DFT results

With vdW-DF-C09, we obtain for MgSc$_{2}$GeO$_{6}$ in R3 (remark: doubtful: it includes the strain energy of another functional's geometry) an E$_{form}$ of -3.16 eV atom⁻¹.
Calculations on In$_{7}$AlN$_{4}$P$_{4}$ in P3m1 with PET-OMat-S (machine-learned potential) yield an E$_{form}$ of 0.02 eV atom⁻¹.
With hybrid DFT (HSE06), we obtain for Sc$_{4}$C$_{2}$SbAs in P$\bar{6}$m2 (remark: doubtful: it includes the strain energy of another functional's geometry) an E$_{form}$ of -0.95 eV atom⁻¹.
With DFT (PBEsol), we obtain for FeNi2Cu in P4/mmm an E$_{form}$ of -0.01 eV atom⁻¹.
Calculations on CoPtSi2 in Pmn21 with AM05 (remark: doubtful: it includes the strain energy of another functional's geometry) yield an E$_{form}$ of -0.71 eV atom⁻¹.
Calculations on SrLaPd$_{2}$ in P4/mmm with DFT (r2SCAN) yield an E$_{form}$ of -0.72 eV atom⁻¹.
Calculations on TiNbGa$_{6}$ in P4/mmm with DFT (r2SCAN) yield an E$_{form}$ of -0.38 eV atom⁻¹.
Calculations on Mg$_{2}$SiTe$_{3}$Se in Cm with DFT (PBEsol) yield an E$_{form}$ of -0.54 eV atom⁻¹.